DFT results

optB88-vdW gives a Cs substitutional on Ba (7-fold site) in Ba₂MgAs₂ [Cmc2₁] (substituted fraction x = 1/12) (remark: doubtful: it includes the strain energy of another functional's geometry) an energy of substitution of 2.42 eV.